| Formula | System | Functional | net atoms-in-molecules (Bader) charge on the adsorbate [e] | Change in surface work function due to the adsorbate [eV] |
|---|---|---|---|---|
| benzaldehyde adsorbed on bare Ru(0001) | adsorbed without dissociation, 0.99/nm² | r2SCAN+rVV10 | -0.91 | -0.93 |